{"formula": "Mg₂Hf₂SbAs", "sg": "Cmcm, orthorhombic", "case": "+1% biaxial strain in (001), no Poisson relaxation", "xc": "r2SCAN-L", "average DOS within approximately ±0.4 eV of the Fermi level [states/eV per atom]": 0.427}
{"formula": "Ca3FeRuO8", "sg": "R3m", "xc": "DFT (PBEsol)", "average DOS within approximately ±0.4 eV of the Fermi level [states/eV per atom]": 0.567, "spin polarization P close to the Fermi level [%]": 34.10, "highest spin moment of any atom [μ_B]": 2.391}
{"formula": "MnNi₃Ga₂", "sg": "P3̄m1, trigonal", "case": "uud state", "xc": "OFR2", "average DOS within approximately ±0.4 eV of the Fermi level [states/eV per atom]": 0.600, "spin polarization P close to the Fermi level [%]": -10.01, "highest spin moment of any atom [μ_B]": 3.458}
{"formula": "Nb₅TiC₃N₃", "sg": "P3m1, trigonal", "xc": "r2SCAN meta-GGA", "average DOS within approximately ±0.4 eV of the Fermi level [states/eV per atom]": 0.490, "spin polarization P close to the Fermi level [%]": 1.18, "highest spin moment of any atom [μ_B]": 0.411}
{"formula": "Co6LiZnGa4", "sg": "I4/mmm", "case": "+1% biaxial strain in the (100) plane, other dimensions held", "xc": "r2SCAN meta-GGA", "average DOS within approximately ±0.4 eV of the Fermi level [states/eV per atom]": 0.667, "strain-induced change in total energy [meV atom⁻¹]": 2.900, "avg. in-plane stress (+ = tension) [GPa]": 3.932}
{"formula": "Pt₂Ag₅Au₅", "sg": "Pmmm, orthorhombic", "case": "uniaxially strained by +1% along [010]", "xc": "vdW-DF-C09", "average DOS within approximately ±0.4 eV of the Fermi level [states/eV per atom]": 0.375}
{"formula": "Pd₂B", "sg": "I4/mcm, tetragonal", "xc": "BLYP", "average DOS within approximately ±0.4 eV of the Fermi level [states/eV per atom]": 0.403}
{"formula": "Co₂PtSiGe", "sg": "Amm2, orthorhombic", "case": "at a pressure of 4 GPa", "xc": "r2SCAN meta-GGA", "average DOS within approximately ±0.4 eV of the Fermi level [states/eV per atom]": 0.460, "highest spin moment of any atom [μ_B]": 1.392}
{"formula": "Li₂MgNi₃H₉", "sg": "P3̄m1, trigonal", "case": "under biaxial strain of +1.5% in the (0001) plane", "xc": "r2SCAN meta-GGA", "average DOS within approximately ±0.4 eV of the Fermi level [states/eV per atom]": 0.136, "strain-induced change in total energy [meV atom⁻¹]": 1.721, "avg. in-plane stress (+ = tension) [GPa]": 2.830}
{"formula": "Ti₃VS₆Se₂", "sg": "P3m1, trigonal", "case": "keeping the W₃VS₆Se₂ lattice", "xc": "DFT-LDA", "average DOS within approximately ±0.4 eV of the Fermi level [states/eV per atom]": 0.533, "spin polarization P close to the Fermi level [%]": -1.34, "highest spin moment of any atom [μ_B]": 0.581}
{"formula": "Hf₂TaVS₈", "sg": "P3m1, trigonal", "xc": "r2SCAN+rVV10", "average DOS within approximately ±0.4 eV of the Fermi level [states/eV per atom]": 0.332, "spin polarization P close to the Fermi level [%]": 52.18, "highest spin moment of any atom [μ_B]": 1.297}
{"formula": "HfZrCu₂Ga₂", "sg": "P6̄m2, hexagonal", "case": "ordered P6̄m2 structure with 50% unlike-atom pairs", "xc": "HISS", "average DOS within approximately ±0.4 eV of the Fermi level [states/eV per atom]": 0.453}
{"formula": "Co₆HfTaTiSi₆", "sg": "Fmm2, orthorhombic", "case": "at a pressure of 10 GPa", "xc": "HSE06 hybrid DFT", "average DOS within approximately ±0.4 eV of the Fermi level [states/eV per atom]": 0.297}
{"formula": "MgZr₆Al", "sg": "Cmmm, orthorhombic", "case": "P4/mmm ordered phase", "xc": "MS-PBEl", "average DOS within approximately ±0.4 eV of the Fermi level [states/eV per atom]": 0.914}
{"formula": "Hf₂V₆SiGe₃", "sg": "C2, monoclinic", "xc": "MGGAC", "average DOS within approximately ±0.4 eV of the Fermi level [states/eV per atom]": 0.790}
{"formula": "CaY₃In₈", "sg": "R3m, rhombohedral", "xc": "OFR2", "average DOS within approximately ±0.4 eV of the Fermi level [states/eV per atom]": 0.547}